Task: estimate the PBE force theorem, mean field result for RhNiFe6 in I4/mmm (transition: Curie).
Answer: mean-field Curie temperature by the force theorem 1829 K

Q: What does r2SCAN+U+rVV10 give for VBrF2 in I4_1/amd?
A: The largest atomic moment is 1.52 μB, the magnetisation is 0.29 T and the lead of parallel spins over the best other order is 6.2 meV per magnetic atom.